| Formula | Space group | Case | measured | Method | Remark | Result |
|---|---|---|---|---|---|---|
| ordered Cs₀.₇₅Rb₀.₂₅Cl | Cmmm, orthorhombic | - | - | LDA | - | computed band gap 4.52 eV |
| ZnSiO₃ | Cm, monoclinic | biaxially strained by -2% in the (001) plane | - | PBEsol | - | computed smallest direct gap 1.020 eV |
| Si3C2Ge | P3m1 | - | - | GFN1-xTB (tight binding) | doubtful: it relaxed to a cell whose proportions differ from the given one's by over 8% | bulk modulus 134 GPa |
| NiPtGeSi | P2₁/m, monoclinic | in the PtPdGeSi lattice | - | optB88-vdW | - | density of states within about 0.2 eV of the Fermi level 0.381 states/eV per atom |
| SnSi6C7 | R3m | - | - | PET-OMat-S (machine-learned potential) | - | lowest optical phonon at the zone centre (negative if imaginary) 76.24 cm⁻¹ |
| ordered Hf₀.₅Ti₀.₅O₂ | P2/c, monoclinic | under uniaxial strain of -1% in the [001] direction | - | PBE | doubtful | hole mass (harmonic mean over directions) 2.005 m_e |
| Nb₃Ti₃C₄ | P-3m1, trigonal | 5 GPa | - | PBE | - | computed band gap 0.00 eV |
| AuNa₃Br₄ | I4/mmm, tetragonal | - | - | PBE | - | density 4.558 g/cm³; mean distance to the nearest neighbour 2.922 Å; lattice constant a 6.002 Å; lattice constant c 11.85 Å; mean distance from the Na site to its 6 nearest neighbours 3.002 Å |
| ordered Ga₀.₅Al₀.₅As₀.₅Sb₀.₅ | R3m, rhombohedral | - | - | PBE+D3(BJ) | - | bulk modulus 57 GPa |
| Ga₃N₂P | P3m1, trigonal | - | - | optB86b-vdW | doubtful: it includes the strain energy of another functional's geometry | energy of formation -0.34 eV per atom |
| In₃P₂As | Pmm2, orthorhombic | - | - | GFN1-xTB (tight binding) | without LO-TO splitting | top optical phonon 345 cm⁻¹ |
| Co₃Li₄OF₈ | Cm, monoclinic | biaxially strained by -1% in the (100) plane | - | PBEsol | - | volume 9.2 Å³ per atom |
| Sc₆YN₇ | R-3m, rhombohedral | - | - | rSCAN | - | computed band gap 0.27 eV |
| Hf₂ScKO₆ | Pmm2, orthorhombic | - | - | r²SCAN | - | mean electron mass 2.50 electron masses |
| ordered In₀.₅Al₀.₅N | P3m1, trigonal | biaxially strained by +0.5% in the (0001) plane | - | PBE | - | strain normal to the (0001) plane -0.274 % |
| ordered MgS₀.₇₅Te₀.₂₅ | P3m1, trigonal | - | - | MACE-MPA-0 (machine-learned potential) | - | volume 25.9 Å³ per atom |
| PtTiS₂Se₂ | P3m1, trigonal | in the SnPtS₂Se₂ lattice | - | rev-vdW-DF2 | doubtful | density of states within about 0.2 eV of the Fermi level 0.263 states/eV per atom |
| AlB₂N₃ | C2/m, monoclinic | - | - | rev-vdW-DF2 | - | computed smallest direct gap 2.890 eV |
| ZrHf₂SiO₈ | Cmm2, orthorhombic | - | - | PBE | - | mean electron mass 0.75 electron masses |
| NiCo₃Si₄ | R3, rhombohedral | biaxially strained by -2% in the (0001) plane | - | WC | - | density of states within about 0.2 eV of the Fermi level 0.396 states/eV per atom |
| CdCaCl₄ | P2/m, monoclinic | - | - | PBE+D3(BJ) | - | volume 26.3 Å³ per atom |
| Al₃P₂As | Imm2, orthorhombic | - | - | PBE+D4 | - | shear modulus (Hill average) 46.21 GPa; Young's modulus (Hill average) 116.9 GPa; Poisson's ratio (Hill average) 0.265; Vickers hardness (empirical estimate) 6.978 GPa; longitudinal speed of sound in a polycrystal 7.115 km/s |
| ordered Si₀.₅Ge₀.₅ | P6₃/mmc, hexagonal | - | - | GFN1-xTB (tight binding) | - | density of states at the Fermi level 0.495 states/eV per atom; mean Fermi velocity 6.139 10⁵ m/s; energy relative to the Cm structure 386.1 meV/atom |
| In₂Te₅ | I4/m, tetragonal | - | - | PBEsol | - | hole mass (harmonic mean over directions) 0.291 m_e; shear modulus (Hill average) 15.26 GPa; Young's modulus (Hill average) 36.37 GPa; elastic constant C11 42.33 GPa; elastic constant C12 3.49 GPa |
| Sb₂Te₃ | - | two-dimensional structure | - | r²SCAN | - | ionization potential 5.12 eV |
| cubic BaTiO3 | Pm-3m | - | BaTiO3 (P4mm): formation enthalpy -1659.8 kJ/mol (298 K) | LDA | doubtful: it includes the strain energy of another functional's geometry | energy of formation -3.51 eV per atom |
| WHf2SiO8 | P3m1 | - | - | rev-vdW-DF2 | - | density 3.751 g/cm³; mean distance to the nearest neighbour 1.785 Å; lattice constant a 5.907 Å; lattice constant c 10.21 Å; mean distance from the Hf site to its first shell of neighbours 1.945 Å |
| ordered Al₀.₅Ga₀.₅P₀.₅As₀.₅ | Pmc2₁, orthorhombic | shear strain of +1.2% between the [001] and [010] directions | - | HSE06@PBE | - | computed smallest direct gap 2.013 eV |
| Sn₂KPCl₆ | P4/mmm, tetragonal | - | - | WC | - | density of states within about 0.2 eV of the Fermi level 1.365 states/eV per atom |
| Zr₂LaNaO₆ | Pmma, orthorhombic | biaxially strained by +3.6% in the (010) plane | - | PBE | - | volume 14.4 Å³ per atom |
| Hf₂CSi | Pmc2₁, orthorhombic | - | - | r²SCAN | - | energy of formation -0.42 eV per atom |
| TaBiBa₂O₆ | Pmm2, orthorhombic | - | - | PBEsol | doubtful | hole mass (harmonic mean over directions) 1.102 m_e |